{"compound": "RuCu2", "space_group": "I4/mmm", "system": "on the lattice of CoCu2", "method": "DFT (PBE)", "mean distance to the nearest neighbour [Å]": 2.492, "mean distance from the Ru site to its 12 nearest neighbours [Å]": 2.571}
{"compound": "C15 Fe₂Lu", "system": "treated as non-magnetic", "method": "DFT (PBEsol)", "volume [Å³/atom]": 13.9}
{"compound": "tetragonal GeSi₉", "space_group": "I4̄, tetragonal", "method": "PET-OMat-S (machine-learned potential)", "volume [Å³/atom]": 20.7}
{"compound": "monoclinic NiCoRu₂Si₈", "space_group": "C2/m, monoclinic", "method": "r2SCAN meta-GGA", "volume [Å³/atom]": 13.7}